{"compound": "gaseous [CuCl]2", "system": "name: copper monochloride dimer", "method": "ωB97X-D3(BJ)", "Hirshfeld charge on each Cu atom [e]": 0.33, "Hirshfeld charge on each Cl atom [e]": -0.33}